Compound  Case  Theory  Remark  Zn 1s XPS binding energy shift (initial-state approximation) referenced to the mean of all Zn sites in the defect-free film [eV]  Initial-state ΔBE(Zn 1s) vs. the same atom without the defect [eV]
a-InGaZnO (In:Ga:Zn = 1:3:6)  Zn atom (with a share of the trapped electrons; neighbours O at 1.96, 2.02 and 2.03 Å; nearest metal Zn at 2.40 Å; 1.83 Å from the defect) at an O vacancy holding one H (charge -1; as H on metal; the missing O was bonded to 4 Zn; nearest metals Zn at 1.6 Å, Zn at 1.8 Å, Zn at 1.8 Å, Zn at 2.3 Å and Zn at 3.1 Å)  r²SCAN  not checked against measurements; a learned potential made the glass; metals trap two of the electrons, and in HSE06 such forms are almost never as stable as charge +1; without the cell's charged background, about 0.2 eV higher per unit of positive charge; with the core hole its sign may differ  0.39  0.63